Calculated properties

crystal, system, theory, remark, result
CCHCHC(C)C* on Ir(211), -, r2SCAN+rVV10//rev-vdW-DF2, the same calculation in rev-vdW-DF2 missed its lab check, formation energy (against CH4(g) and H2(g)) 7.08 eV
interstitially incorporated N₂ molecule in amorphous indium-gallium oxide (In:Ga molar ratio of 3:1), "at the edge of a void, where it stays intact as N₂ at net charge 0, one N attached to In at 2.41 Å and the other with no metal neighbor, electron chemical potential at the CBM, N₂ gas reservoir", HISS, a learned potential made the glass; not checked against measurements; without dispersion; one site in one model, formation energy (charge 0) 1.66 eV